DFT results

crystal; space group; case; method; remark; result
amorphous In-Zn oxide (In:Zn = 1:1); -; "Zn atom (bonded to 4 O; 2.97 Å from the defect) at an O vacancy (charge +2; the missing O was bonded to 2 In and 2 Zn; nearest metals In at 2.4 Å, In at 2.7 Å, Zn at 2.7 Å, Zn at 2.7 Å and Zn at 2.7 Å)"; r2SCAN; "not checked against measurements; a learned potential made the glass; without the cell's charged background, about 0.2 eV higher per unit of positive charge; with the core hole its sign may differ"; "Zn 1s binding energy shift in the initial-state approximation, relative to the Zn mean in the pristine film -0.15 eV; initial-state Zn 1s core-level binding energy shift relative to the same atom in the defect-free structure 0.27 eV"
F on O's site in amorphous InGaZnO4; -; at an O site originally bonded to Ga at 1.82 Å, In at 2.10 Å, In at 2.11 Å; HSE06; "a learned potential made the glass; not checked against measurements; one site in one model"; Fermi level, counted upwards from the conduction band minimum, at which the ion takes two electrons and parts into a neutral O vacancy and a distant ion (charge +1) 0.60 eV
Ni; Fm3̄m, #225; A-type step on the (111) surface, unreconstructed, one layer high, from the vicinal (223) surface with terraces 9.9 Å wide, for the Ni atom with 7 neighbours within 2.94 Å; PBEsol; -; "atomic shift from the bulk-truncated position perpendicular to the vicinal plane (positive toward the vacuum) -0.10 Å; average bond length change relative to bulk -1.8 %; εd − EF (occupied states only) -1.66 eV; local magnetic moment 0.74 μ_B"
H_i in the interfacial region of Si₃N₄ on Si(111); -; 0.6 Å into the amorphous Si3N4 from interface 1, bonded to 1 N at charge +1, bonded to 1 Si at charge -1; HSE06; "one site in one model; shallow levels aren't counted; its depth differs with its charge"; stable defect charge state q from VBM to CBM of Si 1 e
Mo; Im3̄m, #229; ordered alloy with hafnium at a site fraction x = 1/16 on the molybdenum sublattice, neutral Mo15Hf cell of symmetry Pm-3m, in tension along [100], other stresses relaxed; r2SCAN; -; "transverse strain perpendicular to the loading direction and to [010] at 1% tensile strain -0.3 %; transverse strain perpendicular to the loading direction and to [010] at 2.5% tensile strain -0.6 %; transverse strain perpendicular to the loading direction and to [010] at 5% tensile strain -1.3 %; transverse strain perpendicular to the loading direction and to [010] at 7.5% tensile strain -1.8 %; transverse strain perpendicular to the loading direction and to [010] at 10% tensile strain -2.5 %; transverse strain perpendicular to the loading direction and to [010] at 12.5% tensile strain -3.2 %"
wurtzite GaN; P6₃mc, #186; W-on-Ga substitution, charge +1, 2 unpaired electrons, no free-carrier scattering, 1e20 defects/cm³, averaged over directions; PBEsol (partly with r2SCAN force constants) + T-matrix and Boltzmann transport; "the same calculation in r2SCAN missed its lab check on dopants that give free carriers; the defect's scattering is probably a little low; leaves out scattering by the defect's spin or reorientation; from a small supercell, whose images affect the defect strongly"; lattice thermal conductivity at 300 K with defect scattering from force-constant changes only 138 W/m·K
chlorinated rutile TiO2(110), with 2.6 terminal Cl and 2.6 bridging Cl per nm²; -; "surface Ti atom (bonded to 5 O, and to O of the adsorbate; 2.6 Å below the adsorbate-free surface's top heavy atom) beside intact adsorbed MeOH, coverage 0.87 per nm²"; r2SCAN ΔSCF on r2SCAN+rVV10 geometries; "its lab check passed, but had no case like this; its calibration, in a metal, may not carry over; less sure, as electrons probably drifted into a level that the hole pulls down; less sure for a transition metal in a compound"; EB(Ti 2p3/2) (adsorbate-free surface E_vac = 0, calibrated to one experimental line) 464.46 eV
H₂O₂(aq) + Ga(OH)₂(NHGaF₂(H₂O))(H₂O)(aq) → GaF₂(OOH)(H₂O)(aq) + Ga(OH)₂(NH₂)(H₂O)(aq); -; undissociated molecules at 1 mol/L in pure water, no explicit solvent; ωB97M-V/SMD//B3LYP-D4; checked against only a few measurements; "Gibbs free energy of reaction at 25 °C 13.2 kJ/mol; electronic energy difference ΔEel (products minus reactants) 28.9 kJ/mol"
near-interface V_Ga at HfO₂/GaN(0001); -; 6.1 Å into the GaN from interface 1, the Ga face, (0001), of GaN against HfO2, at a site bonded to 4 N, Fermi level at the VBM of GaN, against α-Ga; HISS; "one site in one model; not converged with the cell's size; a hybrid's energy for a metal is a doubtful reference; not checked against measurements"; defect formation energy E_f for q = -3 14.16 eV
α-cristobalite SiO₂(101) with a single-silanol surface concentration of 4.9 × 10¹⁴ cm⁻²; -; "reaction Zn-O-H* + InMe3 → Zn-O-InMe2* + CH4 (next cycle's ligand exchange; following O-H* + ZnMe2 → O-ZnMe* + CH4 and then O-ZnMe* + H2O → O-Zn(OH)* + CH4; the grafted Zn is bonded to one O and one OH of the surface), 1.63 nm² cell"; r2SCAN+rVV10; other bonds change too; "top of the slab's occupied states referenced to vacuum after the step once any gaseous product has left -6.94 eV; slab ε_LUMO referenced to the vacuum level (after the step, any evolved gas removed) -1.78 eV; reaction-induced change in the cell's outward surface dipole, with any gaseous byproduct removed, relative to the surface before the step 0.33 e Å"
adsorbed (CH₃)₂NNH₂ on Ru(0001) bearing 1.3 preadsorbed 1,5-cyclooctadiene (cod) molecules per nm²; -; 1.59 nm² cell, cod: 1,5-cyclooctadiene; RPBE//rev-vdW-DF2; the same calculation in rev-vdW-DF2 missed its lab check on clean surfaces; adsorption energy ΔE_ads (exothermic negative) -0.05 eV
amorphous In-Ga-Zn-O (In:Ga:Zn = 10:1:1); -; O atom (bonded to 4 In at 2.15 to 2.24 Å), defect-free, quenched sample 7; HSE06 on r2SCAN geometries; "such values missed their lab check; a learned potential made the glass"; ¹⁷O quadrupolar coupling constant C_Q 1.48 MHz
amorphous In-Ga-Zn-O (In:Ga:Zn = 2:1:3); -; "O atom (bonded to 2 In and 2 Zn; 2.63 Å from the defect) at an O vacancy holding two H (charge +2; as one H on metal and a hydroxyl; the missing O was bonded to 3 In and 1 Zn; nearest metals In at 2.1 Å, In at 2.1 Å, Zn at 2.5 Å, In at 2.6 Å and Zn at 3.2 Å)"; HSE06 on r2SCAN geometries; "such values missed their lab check; a learned potential made the glass"; ¹⁷O quadrupolar coupling constant C_Q -2.65 MHz
bare, unpassivated (1̄11) surface of the monoclinic polymorph of ZrO₂; -; "C atom (bonded to 3 H and N; C-N 1.46 Å; one of 7 alike) of intact adsorbed Ti(NMe2)4, coverage 0.75 per nm²"; PBEsol ΔSCF on r2SCAN+rVV10 geometries; its lab check passed, but had no case like this; EB(C 1s) (adsorbate-free surface E_vac = 0, calibrated to one experimental line) 290.27 eV
O-deficient site (V_O) with added Cl close to the a-HfO₂/a-SiO₂ interface; -; 1.2 Å into the amorphous HfO2 from interface 1; HISS; "one site in one model; the glass itself may hold the carrier; includes a wider rearrangement of the stack; the same calculation in HSE06 missed its lab check"; (+1/-1) charge transition level above the VBM of amorphous HfO₂ 5.51 eV
amorphous In-Ga-Zn-O (In:Ga:Zn = 5:1:6); -; "O atom (bonded to 2 In and 2 Zn; 2.57 Å from the defect) at interstitial H (charge +1; as a hydroxyl; nearest metals In at 2.4 Å, Zn at 2.5 Å, In at 2.6 Å, In at 2.7 Å and In at 3.0 Å)"; LAK on r2SCAN geometries; "such values missed their lab check; a learned potential made the glass"; ¹⁷O quadrupolar coupling constant C_Q -3.02 MHz
amorphous oxide of In and Zn in the atomic ratio 2:1; -; "O atom (bonded to 4 In; 2.95 Å from the defect) at an O vacancy with one H 2.5 Å away (charge -1; as H on metal; the missing O was bonded to 4 In; the metals nearest to the vacant site are In at 1.6 Å, In at 1.9 Å, In at 2.4 Å, In at 2.6 Å and Zn at 3.6 Å)"; LAK on r2SCAN geometries; "such values missed their lab check; a learned potential made the glass; it may ionize in a larger cell; metals trap two of the electrons, and in HSE06 such forms are almost never as stable as charge +1"; ¹⁷O quadrupolar coupling constant C_Q -2.39 MHz
wurtzite OZn; -; complex of an Ag-on-Zn substitution and a Sn-on-Zn substitution, in its lowest form at each charge; HSE06; not checked against measurements; "ΔE^f (q = +1, EF = Ev, hydrostatic, ΔV/V0 = -1.5%) 251 meV; ΔE^f (q = +1, EF = Ev, hydrostatic, ΔV/V0 = +1.5%) -248 meV; E_form(ε_biax = -2%) − E_form(ε_biax = 0), (001) plane, q = +1, EF = EV 520 meV; E_form(ε_biax = +2%) − E_form(ε_biax = 0), (001) plane, q = +1, EF = EV -527 meV; E_form(ε = -1%) − E_form(ε = 0), uniaxial σ ∥ [100], q = +1, EF = EV, lowest-energy orientation 84 meV; E_form(ε = +1%) − E_form(ε = 0), uniaxial σ ∥ [100], q = +1, EF = EV, lowest-energy orientation -70 meV"
amorphous In-Ga-Zn oxide (In:Ga:Zn = 1:4:1); -; "O atom (neighbours In at 2.08 Å (which has 5 O), In at 2.12 Å (5 O), In at 2.12 Å (6 O); 2.32 Å from the defect) at an O vacancy (charge +2; the missing O was bonded to 3 In and 1 Ga; nearest metals In at 2.4 Å, In at 2.5 Å, In at 2.5 Å, Ga at 2.5 Å and Ga at 3.2 Å), 1 eV broadening, energy scale calibrated to ZnO's measured peak"; LAK with a full core hole on r2SCAN geometries; "such values missed their lab check; a learned potential made the glass; includes a lasting rearrangement of the glass"; "E_onset (O K-edge, σ = 0.25 Mb) 531.56 eV; O K-edge XAS intensity-weighted average energy (IWAE, 528–548 eV) 537.99 eV; O K-edge XAS peak position (1st of 2 peaks) 532.7 eV; E_peak (O K-edge XAS, 2nd of 2 peaks) 538.3 eV"
surface reaction RhCl(CO)₂* + O* ⟶ RhCl(CO)* + CO₂* on the Rh(100) slab; -; -; RPBE//rev-vdW-DF2; "the saddle is only one stage's, and another may be higher; a lower path, on which other bonds change too, may exist; DFT didn't follow the whole path"; activation energy relative to the separately adsorbed reactants 1.30 eV
In; I4/mmm, #139; body-centred tetragonal structure, in shear on (011) along [100], other stresses relaxed; r2SCAN; "in r2SCAN the structure is unstable, or nearly so, even before it's strained; past the peak, where the crystal may have given way"; ε⊥ (normal to the slip plane) at shear strain γ = 7.9% 1.2 %
initially bare GaAs(110), after adsorbing 3.0 H per nm²; -; 1.35 nm² cell; r2SCAN+rVV10; -; "pre-modification mean Bader charge of surface Ga that becomes bonded to 1 added H 0.68 e; mean net atomic charge (Bader) after modification, surface Ga with 1 added H neighbours 0.88 e; mean Ga–As back-bond length before modification, for back bonds that stay intact, surface Ga bonded to 1 of the added H 2.416 Å; post-modification average Ga–As back-bond distance (unbroken bonds) at surface Ga sites with 1 added H 2.467 Å"
wurtzite Zn₀.₆₇Mg₀.₃₃O:Si with 4.17% cation-site substitution and 4.17% of cation sites vacant for charge compensation; -; stress-free, one quasi-random Zn28Mg16Si2O48 cell, lowest unconstrained path found for polarization reversal in 48 formula units; HSE06 on r2SCAN+rVV10 geometries; not checked against measurements; barrier height for polarization switching 15.8 meV per formula unit
CTa₂; P3̄m1, #164; interstitial Fe; PBEsol on r2SCAN geometries; not checked against measurements; E_sol(Fe) vs. bulk Fe 4.03 eV